Computed values

According to PBEsol at r2SCAN's lattice, a vacancy–Si defect pair (v_O–Si_La) in A-type lanthanum oxide (charge +1, 4-fold O site, C1 site symmetry slightly distorted from Cs) has an average distance between the defect Si atom and 3 neighboring O atoms of 1.736 Å.